Computed values

formula; space group; system; functional; remark; band gap at the r2SCAN maximum stress [eV]
SiC (silicon carbide); F-43m; in compression along [111], other stresses relaxed; HSE06 on r²SCAN geometries; on a coarse k-mesh that may miss the band edges; 0.00